Calculated properties

r²SCAN run on Hf3Zr2VN6 (P3m1), +2% biaxial strain in the (0001) plane, other dimensions held finished: density of states within about 0.4 eV of the Fermi level = 0.434 states/eV per atom, energy relative to the unstrained cell = 18.11 meV/atom, mean in-plane stress, positive in tension = 12.11 GPa
HSE run on FeCo2Ni9 (P4/mmm), at 4 GPa (remark: doubtful: the cells may be in different spin or electronic states, so their differences needn't come from the stated change) finished: density of states within about 0.4 eV of the Fermi level = 0.274 states/eV per atom, spin polarisation near the Fermi level = -20.36 %, largest spin moment on one atom = 3.430 μB
MS-B86bl run on CoRh3Cu4Al8 (Imm2), +1.5% biaxial strain in the (001) plane finished: density of states within about 0.4 eV of the Fermi level = 0.135 states/eV per atom
GGA-PBEsol run on Ag₂CuInS₄ (C2, #5) finished: density of states within about 0.4 eV of the Fermi level = 0.609 states/eV per atom